Simulation summary

We ran ωB97M-V//ωB97X-D3(BJ) on the gas-phase dissociation InMe2(iPr-amd)⁺ → InMe2 + iPr-amd⁺ (rearranged) (iPr-amd: N,N'-diisopropylacetamidinato) (remark: not checked against measurements) and found that its dissociation energy D_0 is 2.24 eV.